DFT results

## OH-terminated amorphous SiO₂ (4.1 OH nm⁻²), band of the O-H stretch of hydrogen-bonded OH bonded to Si (the higher in wavenumber of 2 such; one mode per cell) at the reacting site before the step O-H* + O-SiCl3* → (O)2SiCl2* + HCl (earlier: SiCl4 binds at O-H and loses Cl as HCl), in-plane cell area of 1.5 nm²
r2SCAN+rVV10 results
remark: such values missed their lab check in r2SCAN+rVV10; one small patch, and a learned potential made the glass; rough for a hydrogen-bonded group
anharmonic wavenumber (Morse estimate): 3549 cm-1

## hydroxylated α-Al₂O₃(0001) slab bearing 15.3 bridging OH per square nanometer of surface, band of the O-H stretch of hydrogen-bonded OH bonded to two Al (2 modes per cell) at the reacting site before the step O-H* + HfCl4 → O-HfCl3* + HCl, in-plane cell area of 1.4 nm²
r2SCAN+rVV10 results
remark: such values missed their lab check in r2SCAN+rVV10; rough for a hydrogen-bonded group
anharmonic wavenumber (Morse estimate): 3374 cm-1

## β-Si3N4(0001) with 6.0 NH2 and 6.0 NH per nm², band of the antisymmetric N-H stretch of weakly hydrogen-bonded NH2 bonded to Hf and Si (one mode per cell) at the reacting site after the step N-HfCl3* + NH3 → N-HfCl2(NH2)* + HCl (earlier: HfCl4 binds at N-H and loses Cl as HCl), 1.5 nm² cell
r2SCAN+rVV10 results
remark: such values missed their lab check in r2SCAN+rVV10; the product may have lower forms; rough for a hydrogen-bonded group
anharmonic wavenumber (Morse estimate): 3424 cm-1

## AlN(0001) with 0.75 ML NH₂ and 0.25 ML NH₃ on the top-layer Al atoms, band of the N-H stretch of hydrogen-bonded NH3 bonded to Al (the higher in wavenumber of 2 such; 3 modes per cell), in-plane cell area of 1.0 nm²
r2SCAN+rVV10 results
remark: the slab has an unscreened polarization field; rough for a hydrogen-bonded group
anharmonic wavenumber (Morse estimate): 3012 cm-1

## hydroxylated rutile SnO2(110), with 4.7 terminal OH and 4.7 bridging OH per nm², band of the O-H stretch of weakly hydrogen-bonded OH bonded to Sn (6 modes per cell), in-plane cell area of 1.3 nm²
r2SCAN+rVV10 results
remark: such values missed their lab check in r2SCAN+rVV10; rough for a hydrogen-bonded group
anharmonic wavenumber (Morse estimate): 3509 cm-1